CrMo3N4 (space group No. 10); SevenNet-0 (machine-learned potential); lowest q = 0 optical phonon frequency ν_opt (minus sign if imaginary): -97.56 1/cm
ReMo2TaS8 (space group No. 25), (010) plane strained biaxially by -1.5%; r²SCAN+rVV10; average DOS within approximately ±0.4 eV of the Fermi level: 0.390 states/eV per atom
CuNiIr (space group No. 156); PBE; net magnetic moment μ: 0.22 μB per atom
MnPS3 (space group No. 12), (001) plane strained biaxially by -1%; LDA; volume: 18.2 Å^3/atom
PbSi3C2Ge2 (space group No. 156); WC; average DOS within approximately ±0.2 eV of the Fermi level: 0.189 states/eV per atom
Nb4TiC2N3 (space group No. 166), at p = 5 GPa; AM05; average DOS within approximately ±0.2 eV of the Fermi level: 0.391 states/eV per atom
Ti2NbHfO8 (space group No. 3); MACE-MPA-0 (machine-learned potential) (remark: without LO-TO splitting); top zone-centre optical mode: 639 1/cm
ordered Zn0.75Cd0.25S0.5Se0.25Te0.25 (space group No. 8), (001) plane strained biaxially by +1.5%; r²SCAN+D4; calculated minimum direct band gap: 0.931 eV
SnZnPAs (space group No. 25), -0.5% uniaxial deformation along [010]; PBE; strain-induced change in total energy: 0.196 meV/atom; stress along the uniaxial loading direction (positive for tension): -0.476 GPa
Ru2AsS (space group No. 25), at the lattice parameters of Ru2PS; revPBE; average DOS within approximately ±0.2 eV of the Fermi level: 0.588 states/eV per atom; Fermi-surface average of v_F: 3.168 10⁵ m/s
LaGeAlTiO6 (space group No. 216); PBEsol (remark: doubtful); direction-averaged hole mass m_h (harmonic mean): 1.202 m0
Co2CdO3 (space group No. 156); PBE (remark: not the ground state); net magnetic moment μ: 0.99 μB per atom
CrBr3, 2D slab; LDA; electron affinity χ: 4.84 eV
ordered Ga1.5Al1.5Sb1.5As0.5Bi (space group No. 8), at p = 1.5 GPa; PBE; a-axis lattice constant: 7.519 Å; unit-cell parameter b: 13.03 Å; unit-cell edge length c: 7.517 Å; mass per unit volume: 5.488 g/cm^3; mean nearest-neighbour distance: 2.597 Å; minimum distance from Al to its nearest neighbors: 2.480 Å
VMo2WSe8 (space group No. 6); r²SCAN+rVV10 (remark: doubtful: it includes the strain energy of another functional's geometry); ΔE_f: -0.62 eV/atom
vacancy-ordered double perovskite Cs2TeCl6, (001) plane strained biaxially by -1%; GLLB-SC (remark: doubtful); direction-averaged hole mass m_h (harmonic mean): 2.382 m0
ScBP2 (space group No. 8); r²SCAN+D3(BJ)+SOC (remark: doubtful: it includes the strain energy of another functional's geometry); ΔE_f: -0.67 eV/atom
Al2GaAs3 (space group No. 156), (0001) plane strained biaxially by -1.2%; GFN1-xTB (tight binding); lowest q = 0 optical phonon frequency ν_opt (minus sign if imaginary): 40.57 1/cm
Si4C3Ge (space group P-43m); PBE+D3(BJ); volume: 12.6 Å^3/atom
WTaO4, 2D slab; RPBE (remark: doubtful); average DOS within approximately ±0.2 eV of the Fermi level: 0.282 states/eV per atom
TiFeCl6 (space group R3); rVV10; a-axis lattice constant: 6.107 Å; unit-cell edge length c: 17.15 Å; mass per unit volume: 2.846 g/cm^3; mean nearest-neighbour distance: 2.391 Å
Fe4Mn (space group Fmmm); LDA; average DOS within approximately ±0.2 eV of the Fermi level: 1.077 states/eV per atom; spin polarization near the Fermi level: 40.60 %; maximum site-projected spin moment: 2.167 Bohr magnetons
CuPt-ordered Ga0.5Al0.5As (space group No. 160); LDA; volume: 22.4 Å^3/atom
GaAlP2 (space group R3m), +1.5% biaxial strain in the (0001) plane; PBEsol; volume: 20.7 Å^3/atom